## Ba₂SrFeO₆(100) surface (space group I4/m, tetragonal), 11.8 Å thick film
HSEsol results
largest spin moment on one atom: 2.723 μB

## AgCr₄AlS₈ (space group F4̄3m, cubic)
SCAN+rVV10 results
remark: not the ground state
largest spin moment on one atom: 2.996 μB

## TlCoBiCl₆(112̄0) surface (space group P312, trigonal), 6.7 Å thick film
r2SCAN+rVV10 results
largest spin moment on one atom: 2.555 μB

## CrB4 (space group Pnnm), (001) surface, 4.2 Å film
r²SCAN results
remark: doubtful
largest spin moment on one atom: 1.791 μB

## Tl2MnSnTe4 (space group I-42m)
r²SCAN results
remark: not the ground state
largest spin moment on one atom: 4.532 μB

## rhombohedral perovskite potassium niobium oxide, point defect Sc(Nb), substituted fraction x = 1/7
r2SCAN-L results
largest spin moment on one atom: 0.108 μB

## huntite-type NdAl₃B₄O₁₂
PBEsol+SOC results
largest spin moment on one atom: 2.772 μB
largest orbital moment on one atom, in size: 1.909 μB

## Ac₂VAlO₆ (space group Fm3̄m, cubic)
r²SCAN results
largest spin moment on one atom: 1.621 μB

## MgVO3 (space group Cmcm), (110) surface, 14.0 Å film
GGA-PBEsol results
largest spin moment on one atom: 0.754 μB

## Na₂MoF₆ (space group P3̄1m, trigonal)
AM05 results
largest spin moment on one atom: 1.693 μB

## CrGe2F6 (space group P-1)
DFT-LDA results
largest spin moment on one atom: 3.946 μB

## half-Heusler HoNiBi(110) surface, 4.5 Å thick film
GGA-PBEsol results
largest spin moment on one atom: 3.570 μB

## MgFeC₂O₆ (space group R3̄, rhombohedral)
HSE results
largest spin moment on one atom: 3.709 μB

## LiAgMn₂Zr₂S₈ (space group Imm2, orthorhombic)
GGA-PBEsol results
remark: not the ground state
largest spin moment on one atom: 3.394 μB
energy of mixing from LiMnZrS4 and AgMnZrS4 in the Imma structure: -0.450 meV/atom

## lanthanum tantalate (space group Cmc2₁, orthorhombic), point defect Pd(Ta), with 25% palladium
SOGGA results
remark: doubtful: the cells may be in different spin or electronic states, so their differences needn't come from the stated change
largest spin moment on one atom: 0.461 μB

## KScRu₂O₆(100) surface (space group Imm2, orthorhombic), 11.3 Å thick film
HSE results
largest spin moment on one atom: 1.236 μB